Calculated properties

Ag2Ga6Al (space group P-6m2, hexagonal); DFT (r2SCAN); real permittivity ε′ at 633 nm -48; imaginary part of the dielectric function at 633 nm 18
Nb14WGe (space group Cmmm, orthorhombic); DFT (r2SCAN); average Bader volume of Nb 17.3 Å³; average Bader volume of W 20.6 Å³; average Bader volume of Ge 19.5 Å³